Q: What does DFT (PBE) give for the (11-20) surface of CaZrSb2 [R-3m] (8.4 Å film)?
A: The ionization potential (IP) is 4.01 eV.

Task: estimate the PBE+D3(BJ) result for the (11-20) surface of TlGaPAs [R3m] (4.1 Å slab).
Answer: ionization potential (IP) 5.17 eV

Q: What does hybrid DFT (HSE06) give for Si_Bi in a sheet of BiTeI (14.3% Si-doped, at an in-plane biaxial strain of +0.75%) (remark: doubtful)?
A: The ionization potential (IP) is 5.71 eV.

Q: What does r2SCAN+D3(BJ) give for a two-dimensional crystal of Sb4S3Te3 [Cm] (number of layers: 2) (remark: doubtful)?
A: The ionization potential (IP) is 4.61 eV.

Q: What does PBE0@PBE give for a two-dimensional crystal of tungsten molybdenum telluride WMoTe4 [Cm] (number of layers: 2) (remark: doubtful)?
A: The ionization potential (IP) is 5.21 eV.

Task: estimate the DFT (r2SCAN) result for a thin (110)-oriented layer of aluminum arsenide AlAs (~12 Å thick, outermost As replaced by Sb).
Answer: ionization potential (IP) 5.00 eV

Q: What does DFT-LDA give for the (100) surface of gallium aluminum arsenide Ga3Al2As5 [Imm2] (8.1 Å slab)?
A: The ionization potential (IP) is 5.19 eV.

Q: What does DFT-LDA give for the (101) surface of Bi2O2Se [I4/mmm] (7.5 Å slab)?
A: The ionization potential (IP) is 4.82 eV.
In the lab, Bi2O2Se (I4/mmm) shows an ionisation energy of 5.1 eV (n-type, valence band level).

Q: What does PBE+D3(BJ) give for the (110) surface of theta-Al2O3 [C2/m] (8.6 Å film)?
A: The ionization potential (IP) is 6.36 eV.

Task: estimate the r2SCAN+D3(BJ) result for a sheet of PbHgTe2 [R3m] (2 layers) (remark: doubtful).
Answer: ionization potential (IP) 5.32 eV

Task: estimate the DFT (PBEsol) result for a two-dimensional crystal of lead selenide PbSe.
Answer: ionization potential (IP) 4.42 eV

Task: estimate the vdW-DF-C09 result for the (110) surface of Rb3BrI2 [P4/mmm] (12.1 Å film).
Answer: ionization potential (IP) 4.77 eV